Computed values

Crystal & Space group & Functional & Mean distance from Cr to its 12 nearest neighbours [Å] \\
\hline
CrMo$_{2}$Pd$_{4}$Pt$_{4}$W & Pmm2 & DFT-PBEsol & 2.720 \\
CoCr$_{5}$Mn$_{3}$ & Imm2 & DFT-PBEsol & 2.535 \\